## CrW$_{3}$S$_{8}$ [P-6m2]
r²SCAN+rVV10 results
net magnetic moment μ: 0.00 μB/atom

## MnSc2NpO8 [Cmmm]
r²SCAN+U results
net magnetic moment μ: 0.00 μB/atom

## ThNp$_{2}$F$_{11}$ [Ibam]
r²SCAN+U results
net magnetic moment μ: 0.50 μB/atom

## URh6Si4 [P-6m2]
r²SCAN results
net magnetic moment μ: 0.19 μB/atom

## ScMn$_{3}$Si$_{2}$ [P6/mmm]
r²SCAN results
net magnetic moment μ: 0.00 μB/atom

## Y$_{14}$ScMg [Amm2]
r²SCAN results
net magnetic moment μ: 0.00 μB/atom

## TiCuGa [Imma]
r²SCAN results
net magnetic moment μ: 0.43 μB/atom

## LiPuZrSe$_{4}$ [Imma]
r²SCAN+rVV10 results
net magnetic moment μ: 0.71 μB/atom